Computed values

monolayer PbSnSeTe adopting the SnS structure, with Sn and Te located above Pb and Se, energy-minimized from a polar starting model | r2SCAN+rVV10 (remark: not checked against measurements) | lattice parameter (armchair): 4.478 angstrom | lattice parameter in the zigzag direction: 4.440 angstrom | out-of-plane distance Δz between the two surface atomic planes: 2.96 angstrom | polar shift of the metal sublattice along the armchair direction: 0.137 angstrom | in-plane dipole moment per unit area (2D polarization): 124 pC/m | electrostatic potential difference (top vacuum minus bottom vacuum): -0.525 V
Janus monolayer PbGeS₂ of SnS type with Ge–S in the top sublayer and Pb–S in the bottom sublayer, energy-minimized from a polar starting model | LDA (remark: not checked against measurements) | lattice parameter (armchair): 4.140 angstrom | lattice parameter in the zigzag direction: 3.896 angstrom | out-of-plane distance Δz between the two surface atomic planes: 2.71 angstrom | polar shift of the metal sublattice along the armchair direction: 0.291 angstrom | in-plane dipole moment per unit area (2D polarization): 259 pC/m | electrostatic potential difference (top vacuum minus bottom vacuum): -1.176 V